- monoclinic Pt₂Ge₂TeSe (space group P2₁), 4 + 4 superlattice: GLLB-SC (remark: doubtful) mean electron effective mass 0.21 electron masses
- Al2SSe2 (space group I41md): PBEsol mean electron effective mass 0.38 electron masses